PBE+D4 gives the (10-10) face of zincite (ZnO) (11.2 Å film) (remark: doubtful: it includes the strain energy of another functional's geometry) a specific surface energy of 1.2 J m-2.
DFT (LDA) gives a (110)-oriented MgV2O6 surface in C2/m, No. 12 (9.6 Å film) an electron affinity (EA) of 5.1 eV.
DFT-r2SCAN predicts that V_Hf[0] (next to 4 N and 2 O) in Hf2N2O in C2/m, No. 12 (30-atom cell) has a calculated largest spacing between adjacent energy levels near the Fermi level of 1.724 eV and a calculated E_gap (HOMO-LUMO) of 0.583 eV.
rev-vdW-DF2 gives a (100)-oriented Ge2Si surface in Pmn21, No. 31 (3.9 Å film, hydrogen-capped) an electron affinity (EA) of 2.9 eV.